{"formula": "monoclinic ZrNiSe2", "sg": "P2_1/m, #11", "xc": "r²SCAN", "net magnetic moment μ [Bohr magnetons per atom]": 0.0}
{"formula": "cubic Al4CaLi", "sg": "F-43m, #216", "xc": "r²SCAN", "net magnetic moment μ [Bohr magnetons per atom]": 0.0}
{"formula": "trigonal Mn2CaN2", "sg": "P-3m1, #164", "xc": "r²SCAN", "net magnetic moment μ [Bohr magnetons per atom]": 0.0}
{"formula": "orthorhombic OsMgB4", "sg": "Pbam, #55", "xc": "r²SCAN", "net magnetic moment μ [Bohr magnetons per atom]": 0.0}